Calculated properties

* tetragonal ZnMoO4 [I-4]: r2SCAN net magnetization 0.00 μB per atom
* orthorhombic Nb2Zn3Ga3 [Fmmm]: r2SCAN net magnetization 0.00 μB per atom
* monoclinic LiCuO2 [P21/c]: r2SCAN+U enthalpy of formation -1.26 eV per atom
* 2H-CuCrO2: r2SCAN+U mass density 5.60 g cm⁻³, energy above the convex hull of competing phases -59 meV atom⁻¹
* orthorhombic Cd3InAsSe2S [Pmm2]: r2SCAN electronic dielectric permittivity εel (r2SCAN meta-GGA) 7.54
* LiY2Mg2AlB12 [Pmm2], spin-orbit: if heavy: r2SCAN r2SCAN electron-phonon resistivity at room temperature in the lowest-resistivity direction, including any SOC correction 5.87 micro-ohm cm, ratio of worst-direction to best-direction resistivity in r2SCAN, after any SOC correction 5.28, phonon contribution to the resistivity at 77 K from Ziman's formula with the r2SCAN functional and any spin-orbit coupling (SOC) correction 0.46 micro-ohm cm, phonon-limited (1/ρ)(dρ/dT) at room temperature 0.581 % per K, Drude relaxation time at room temperature (r2SCAN, with any spin-orbit correction) 22.8 fs, bare plasma frequency from the r2SCAN functional, after any correction for spin-orbit effects 4.22 eV
* PbSn2S5 [Cmcm]: r2SCAN+rVV10 mass density 5.46 g cm⁻³, cohesive energy (E_coh) 3.69 eV per atom
* C15 HfCo2(100) [Fd-3m]: r2SCAN specific surface energy 2.59 J/m2
* hexagonal Ag6ZnSi [P-6m2]: r2SCAN, quasi-harmonic to first order mean linear thermal expansion coefficient at room temperature from r2SCAN 25.4 ×10⁻⁶ K⁻¹, mode-averaged Grüneisen parameter at room temperature calculated with the r²SCAN functional 3.10, (∂P/∂T)_V at room temperature (r2SCAN) 7.58 MPa/K
* cubic LuHf3Pt4Sn4(100) [P-43m]: r2SCAN specific surface energy 1.73 J/m2
* tetragonal Al2WN4 [I-42d]: HSE06 calculated min. direct gap 3.43 eV, bandgap calculated with spin–orbit coupling (SOC) 3.33 eV
* ZnTiMoO6 [R3], gap: own, wavelength: 532, thickness: 500: r2SCAN with independent particles and r2SCANh's gap variation of the optical absorption onset with polarisation 0.02 eV, α(532 nm) 0.00 per μm, theoretical maximum solar cell efficiency for a film 500 nm thick 0.0 %, ε∞ (IPA) 5.17, Abbe number 18.2